Simulation summary

[GLLB-SC] rhombohedral cesium lead trichloride (CsPbCl₃) (#167): calculated band gap = 4.05 eV